Calculated properties

Task: estimate the DFT-r2SCAN result for an In atom (bonded to 5 O; 3.32 Å from the defect) at interstitial H (charge -1; as H on metal; nearest metals Zn at 1.7 Å, In at 2.2 Å, In at 2.2 Å, Ga at 2.9 Å and In at 3.3 Å) in reduced-density amorphous InGaZnO4 (ρ = 4.75 g cm⁻³) (remark: not checked against measurements; a learned potential made the glass; usually not the lowest form at this charge; includes a lasting rearrangement of the glass; without the cell's charged background, about 0.2 eV higher per unit of positive charge; with the core hole its sign may differ).
Answer: In 1s binding energy shift without final-state effects, relative to the In average in the defect-free film -0.12 eV and change in the atom's initial-state In 1s binding energy on introducing the defect -0.05 eV